DFT results

With r2SCAN+rVV10, we obtain for a polar orthorhombic Hf0.5Zr0.5O2(111) thin film (space group Pca2_1) with platinum (111) top and bottom electrodes shorted together (6 cation planes thick, ordered alloy, fcc Pt strained to fit the film, abrupt single-domain model, polarization counted from cubic fluorite, with 1 O added for each outermost cation at its top interface, polarized away from the top interface) (remark: not checked against measurements; an electrode reconstructed) a normal component of the zero-field polarization for the geometry of the film's central layers, measured from centrosymmetric cubic fluorite of 24.7 μC cm⁻², a dielectric displacement at the film centre of 22.6 μC cm⁻² and a mid-film ε⊥ (vs. bulk clamped to the film's in-plane lattice) of 0.1 %.
Calculations on the W/o-Hf0.5Zr0.5O2/W stack in short circuit ((001)-oriented Pca2_1 film, (110)-oriented metal) (8 cation planes thick, ordered alloy, bcc W strained to fit the film, single domain, polarization counted from cubic fluorite, with Ga in place of all the outermost cations and 1/2 O removed for each outermost cation at its top interface, polarized away from the top interface) with r2SCAN+rVV10 (remark: not checked against measurements; an interface reacted) yield a normal component of the zero-field polarization for the geometry of the film's central layers, measured from centrosymmetric cubic fluorite of 46.1 μC cm⁻², a dielectric displacement at the film centre of 43.8 μC cm⁻² and a mid-film ε⊥ (vs. bulk clamped to the film's in-plane lattice) of 0.1 %.
With r2SCAN+rVV10, we obtain for a short-circuited TiN(111)/AlN(0001)/TiN(111) capacitor with a wurtzite film and Ti-terminated electrodes (8 cation planes thick, rock-salt TiN strained to fit the film, abrupt single-domain model, with 1/3 N added for each outermost cation at its top interface, polarized away from the top interface) (remark: not checked against measurements) an out-of-plane polarization change ΔPz from the layered hexagonal phase to the film-center structure at zero field of 133.9 μC cm⁻², a dielectric displacement at the film centre of 132.8 μC cm⁻², a mid-film ε⊥ (vs. bulk clamped to the film's in-plane lattice) of -0.1 % and a bulk ⟨Δz⟩ (mean out-of-plane polar cation–anion offset) of 0.59 Å.
Calculations on a short-circuited TiN(111)/Al0.67Sc0.33N(0001)/TiN(111) capacitor with a wurtzite film and Ti-terminated electrodes (8 cation planes thick, ordered alloy with zigzag chains of the rarer cation, rock-salt TiN strained to fit the film, single domain, with 1/3 O added for each outermost cation at its top interface, polarized away from the top interface) with r2SCAN+rVV10 (remark: not checked against measurements; the electrode is strained by up to 5.6%; an interface reacted; carriers spilled into the film in r2SCAN+rVV10, so barriers and fields reflect a pinned band edge, not the interface) yield an out-of-plane polarization change ΔPz from the layered hexagonal phase to the film-center structure at zero field of 116.7 μC cm⁻².